First-principles data

We ran DFT-r2SCAN on a Zn atom (bonded to 4 O; 3.76 Å from the defect) at interstitial H (charge -1; as H on metal; nearest metals Zn at 1.6 Å, Zn at 2.0 Å, Zn at 3.2 Å, Ga at 3.2 Å and Zn at 3.5 Å) in amorphous Ga-Zn oxide (Ga:Zn = 1:1) (remark: not checked against measurements; a learned potential made the glass; usually not the lowest form at this charge; without the cell's charged background, about 0.2 eV higher per unit of positive charge; with the core hole its sign may differ) and found that its initial-state ΔBE(Zn 1s) vs. the Zn mean in the defect-free film is 0.12 eV and its initial-state contribution to the Zn 1s binding energy shift, referenced to the same atom with no defect present is -0.05 eV.